First-principles data

monoclinic KCs₂HSe₂O₈ (#12) by AM05 (remark: doubtful: it includes the strain energy of another functional's geometry) -> enthalpy of mixing ΔH_mix from the C2/m end members Cs₃HSe₂O₈ and K₃HSe₂O₈ 1.856 meV per atom
monoclinic K₂CsHSe₂O₈ (#8) by vdW-DF-cx (remark: doubtful: the cell and its end members may not have kept one structure) -> enthalpy of mixing ΔH_mix from the C2/m end members Cs₃HSe₂O₈ and K₃HSe₂O₈ 10.53 meV per atom